Computed values

| Crystal | Symmetry | Functional | n-type Fermi surface complexity factor N$_{v}$*K* from HSE06 | Minimum eigenvalue of the electron effective mass tensor at the HSE06 level [m₀] | HSE06 conduction-band effective mass in the heavy-mass direction [m₀] | Minimum vertical separation between the two lowest conduction bands near the CBM (HSE06) [eV] | Assured N$_{v}$*K* for electrons (HSE06) | Assured m*$_{DOS}$,e (HSE06) [m₀] |
|---|---|---|---|---|---|---|---|---|
| NaLi$_{2}$YP$_{2}$ (sodium lithium yttrium phosphide) | P-3m1 | HSE06 | 4.3 | 0.40 | 0.76 | 2 | 4.3 | 1.26 |